Formula & Symmetry & System & Theory & Remark & Surface energy [J/m2] \\
\hline
Cd3Bi4As2 & P-1 & (10-1) surface & r²SCAN+rVV10 & - & 0.46 \\
Nb4WSi3 & I4/mcm & (101) surface & r²SCAN & - & 2.39 \\
rhombohedral Lu₂CoRu₃(0001) surface & R3̄m & different surface termination & r²SCAN & - & 2.10 \\
orthorhombic TiGe(211) surface & Pnma & - & r²SCAN+rVV10 & - & 1.63 \\
orthorhombic TaWB(311) surface & Fmmm & - & r²SCAN & - & 3.34 \\
monoclinic Ni₂V₂O₇(100) surface & P2₁/c & - & r²SCAN & - & 0.85 \\
triclinic Ba₈Sr₇TcO₂(O₂)₁₅(001) surface & P1 & - & r²SCAN & perhaps lowered by a distortion & 0.60 \\
orthorhombic Ag₁₆Sn₇WTe₈S₁₆(111) surface & Fmm2 & - & r²SCAN+rVV10 & may be polar & 0.45 \\
monoclinic Zn₁₆GeSi₁₆Sb₃₁(001) surface & C2 & - & r²SCAN & - & 0.70 \\
tetragonal Sc₅Bi₄Se(112) surface & I4/mmm & - & r²SCAN+rVV10 & - & 0.72 \\
trigonal Ti₂SnO₆(21̄1̄2) surface & P3̄1m & - & r²SCAN+U+rVV10 & - & 1.42 \\
Nb2Mn3Al & P63/mmc & (11-23) surface & r²SCAN & - & 2.39 \\
AuAlSe2 & P42/m & (211) surface & r²SCAN+rVV10 & - & 0.36 \\
cubic PtSnSe(100) surface & P2₁3 & - & r²SCAN & - & 0.89 \\
cubic Fe₇Co(111) surface & Im3̄m & - & r²SCAN & - & 2.81 \\
kesterite Cu₂BeSnS₄(112) surface & - & - & r²SCAN & may be polar & 0.54 \\
tetragonal AgCd₂GaO₄(101) surface & I4̄2m & - & r²SCAN & - & 0.76 \\
monoclinic BeSnAsP(100) surface & Cc & - & r²SCAN & may be polar & 0.93 \\
cubic Mo₃Zn₃N(331) surface & Fd3̄m & - & PBEsol & - & 2.36 \\
Pt2InSn2 & P63/mmc & (0001) surface & r²SCAN & - & 0.72 \\
antiperovskite Ce3AlN & Pm-3m & (110) surface & r²SCAN & - & 1.15 \\
hexagonal BiTeCl(101̄3) surface & P6₃mc & - & r²SCAN+rVV10 & - & 0.43 \\
alpha-Mg₃Bi₂(101̄1) surface & P3̄m1 & - & r²SCAN & - & 0.44 \\
rhombohedral Sb₈Se₃(011̄8) surface & R3̄m & - & r²SCAN & perhaps lowered by a distortion & 0.34 \\
monoclinic CuC₆O₄N₆H₄(201̄) surface & C2/m & - & r²SCAN+rVV10 & - & 0.21 \\
orthorhombic NdMg₅Ni(132) surface & Cmcm & spin-paired calculation & r²SCAN & - & 0.97 \\
monoclinic Pr₃CoC₄(310) surface & C2/m & spin-paired calculation & r²SCAN & - & 1.19 \\
triclinic Au₉Si₂O₈(NO₃) & P1 & (011̄) facet & r²SCAN & - & 0.20 \\
orthorhombic La₂Ru₃Ga₉(010) surface & Cmcm & - & r²SCAN & - & 1.31 \\
monoclinic Rh₁₆Pt₇Ge(001) surface & Cm & - & r²SCAN & - & 2.23 \\
orthorhombic Mn₃Pt₅(111) surface & Cmmm & - & r²SCAN & - & 2.04 \\
monoclinic K₈LiAg₇Bi₈Cl₄₀(101̄) surface & C2 & - & r²SCAN & perhaps lowered by a distortion & 0.19 \\